r2SCAN gives SrPd2Al2 in P4/nmm an ε2^inter(0.5 eV) of 104, an ε2^inter(0.75 eV) of 60, an ε2^inter(1 eV) of 36, an ε2^inter(1.25 eV) of 25, an ε2^inter(1.5 eV) of 17 and an ε2^inter(2 eV) of 11. r2SCAN predicts that SrAg2In5 in Immm has a hyperbolic bandwidth of 0.00 eV and a mean interband ε″ (800–2500 nm) of 56. r2SCAN+rVV10 predicts that Sr12Bi4PN3 in Im-3m has a Vzz at the Bi nucleus of -8.75 ×10²¹ V/m², a η of the EFG at Bi of 0.00, a Bi quadrupolar coupling magnitude of 89.3 MHz, a position of the highest-frequency peak in the bismuth NQR spectrum of 14.9 MHz, a Vzz at the P nucleus of 0.00 ×10²¹ V/m² and a Vzz at the N nucleus of -1.76 ×10²¹ V/m². r2SCAN predicts that ZrRhIrCu in Pmmm has a Zr 4d orbital occupancy per atom of 3.0, an occupied Zr 4d band center relative to the Fermi level of -3.09 eV, a Rh 4d orbital occupancy per atom of 8.4, an occupied Rh 4d band center relative to the Fermi level of -2.44 eV, an Ir 5d orbital occupancy per atom of 8.1 and an occupied Ir 5d band center relative to the Fermi level of -2.61 eV. r2SCAN gives Ba2AlSn2F11 in P32 a Vzz at the Al nucleus of 0.78 ×10²¹ V/m², a η of the EFG at Al of 0.98, an Al quadrupolar coupling magnitude of 2.76 MHz and a position of the highest-frequency peak in the aluminum NQR spectrum of 0.732 MHz. r2SCAN+U+rVV10 shifted to the HSE06 gap gives CuFe2Cl6 in Cc a calculated absorption threshold measured from the band-gap energy of 0.01 eV, an absorption threshold for vertical transitions at α = 10 μm⁻¹ of 1.36 eV, a direct-transition absorption coefficient α(589 nm) of 2.5 per μm and a maximum theoretical PV efficiency for a 0.5-micrometer-thick absorber (direct absorption only) of 25.9 %. r2SCAN gives Ge2ON2 in Cc an electron effective mass at 4° from the normal to the ab plane of 0.26 m_e, a me* at 4° from a of 0.33 m_e and a b-axis electron effective mass of 0.37 m_e. r2SCAN+rVV10 gives Tl3SmBi2S6 in C2/m an atomic volume of 26.8 Å³ per atom. r2SCAN gives TiRh7 in Fm-3m (remark: metallic, and in good metals electrons carry most of the heat) a Wiedemann–Franz estimate of κe at T = 300 K of 88 W m⁻¹ K⁻¹, a ratio of bulk modulus to shear modulus of 1.75, a P-wave velocity VP of 6.39 km s⁻¹, a shear wave velocity of 3.64 km s⁻¹, a mean acoustic wave velocity of 4.05 km s⁻¹, a T_Debye of 502 K and a glass limit of κ_lat of 1.3 W m⁻¹ K⁻¹. r2SCAN gives SrSn3O4 in P-62c a VB1–VB2 splitting of 0.00 eV. r2SCAN predicts that CaCu2Sn2 in C2/m has an unscreened free-electron (Drude) plasma energy of 5.29 eV, a minimum unscreened plasma energy over polarizations of 4.22 eV, an energy of the lowest plasmon mode of 12.90 eV, a solar absorptivity of the opaque material of 44 %, a daylight transmittance of a 10 nm film of 26 % and a hyperbolic bandwidth of 0.00 eV. r2SCAN+rVV10 predicts that C14H10CoN6O4 in Cc has an energy above the ground-state hull of 239 meV atom⁻¹, a cohesive energy of the solid of 5.24 eV/atom and a ρ_calc of 1.70 g/cm³.